GGA-PBEsol predicts that HfMo3C2N2 in P-3m1 has a formation energy from the elements of -0.46 eV/atom.